According to r²SCAN, KNaTeBr6 [P312] (+1% axial strain in the [11-20] direction) has a theoretical direct band gap of 2.857 eV. At the GGA-PBEsol level, MnAlSi [I4mm] shows a theoretical direct band gap of 0.755 eV. At the HSE12 level, ZrHfSe2Te2 [P2/m] (remark: doubtful) shows a theoretical direct band gap of 0.519 eV. At the rMS-RPBEl level, tilasite (CaMgAsO4F) (at a pressure of 12 GPa) shows a theoretical direct band gap of 4.890 eV.